compound; symmetry; method; magnetization M [Bohr magnetons per atom]
ordered Sr0.4Ca0.6GaSi; P-6m2; r2SCAN+rVV10; 0.0
YZr3S6; C2/m; r²SCAN; 0.0
AlAuSe2; P42/m; r²SCAN; 0.0
BrSY; Pmmn; r²SCAN; 0.0
BiBr6Cs2In; R-3; r2SCAN+rVV10; 0.0
HgTeO3; Aem2; r2SCAN+rVV10; 0.0
Cu18Li4Na3; P4/mmm; r²SCAN; 0.0
MgHfIr2; Fm-3m; PBEsol; 0.0
AlBr7CsSb; Cm; r²SCAN; 0.0
Li2Rh2Y; I4/mmm; r²SCAN; 0.0
CoLi2O4Sc; R-3m; r2SCAN+rVV10; 0.0
cadmium hexacyanoosmate(II) (Cd2Os(CN)6); P-31m; r2SCAN+rVV10; 0.0
ScBe2; Fd-3m; r²SCAN; 0.0
PbTe2; P3m1; r²SCAN; 0.0
ordered Hf0.5Zr0.5O2; P-4m2; PBEsol; 0.0
K2Mo4O13; P6; r²SCAN; 0.0
BrFHSc; Cmc21; HSE06+D3; 0.0
lead tungstate (PbWO4); P2/c; HSE06; 0.0
CCdFO3Rb; P-6m2; r²SCAN; 0.0
BBaIr2P; I4mm; r²SCAN; 0.0
TiRu3B; Pm-3m; r²SCAN; 0.0
Cs2FH4HgRb; I4/mcm; r2SCAN+rVV10; 0.0
aluminum selenide (Al2Se3); Cc; r2SCAN+rVV10; 0.0
cesium tellurate (Cs2TeO4); P4122; r²SCAN; 0.0
BaHISe; P212121; r2SCAN+rVV10; 0.0
Ni3FeO4; Fmmm; r2SCAN+U; 0.0
AlP4SiZn2; I-42m; r²SCAN; 0.0
AsSeTh; P4/nmm; r2SCAN+rVV10; 0.0
ordered PtIn1.5Ga0.5; P42/mcm; r2SCAN+rVV10; 0.0
LaAlN2; C2/c; r²SCAN; 0.0
H7La3; P-3m1; r2SCAN+rVV10; 0.0
Bi2K2O12Ta2W; Pc; r²SCAN; 0.0